Q: What does DFT (LDA) give for ordered Mg0.5Zn0.5O (P3m1, no. 156) (remark: doubtful)?
A: The hole eff. mass (directional harmonic avg.) is 0.741 m₀.

Q: What does PBE+D4 give for Cu2BiSbO4 (P2_1/m, no. 11) (remark: doubtful)?
A: The hole eff. mass (directional harmonic avg.) is 1.472 m₀.

Q: What does DFT-PBE give for Sc2InGaS6 (R3, no. 146) (remark: doubtful)?
A: The hole eff. mass (directional harmonic avg.) is 0.820 m₀.

Task: estimate the DFT-PBEsol result for ordered Ge0.5Si0.5O2 (Pmn2_1, no. 31).
Answer: hole eff. mass (directional harmonic avg.) 1.271 m₀

Q: What does DFT-PBE give for La2YAl3O9 (P-3m1, no. 164) (ε_[11-20] = +1.6%, uniaxial)?
A: The hole eff. mass (directional harmonic avg.) is 0.880 m₀, the energy relative to the unstrained structure is 2.767 meV per atom and the longitudinal stress in uniaxial tension (+) or compression (−) is 5.077 GPa.

Task: estimate the DFT-PBEsol result for ordered Li3P0.5As0.5 (P-6m2, no. 187).
Answer: hole eff. mass (directional harmonic avg.) 0.515 m₀

Task: estimate the DFT-PBE result for Ag6GeWS8 (Pm, no. 6) (remark: doubtful).
Answer: hole eff. mass (directional harmonic avg.) 0.784 m₀

Task: estimate the DFT-PBEsol result for LiAlSn2O6 (R3) (+1.2% biaxial strain in the (0001) plane) (remark: doubtful).
Answer: hole eff. mass (directional harmonic avg.) 1.971 m₀